Computed values

HSE gives Co at a substitutional site (CoSi) in c-elemental silicon (charge 0, spin 1/2, about C3v symmetry, nucleus: Si with 1 Co at 2.33 Å and 3 Si at 2.34 to 2.38 Å, 2.33 Å from the atom with the most spin, mean of 3 alike) (remark: not fully relaxed; may be spin-contaminated) a net spin on the atom (in its Voronoi cell) of -0.165 electrons, a net s spin on the atom (in its PAW sphere) of -0.013 electrons, a net p spin on the atom (in its PAW sphere) of -0.082 electrons and a net d spin on the atom (in its PAW sphere) of 0.001 electrons.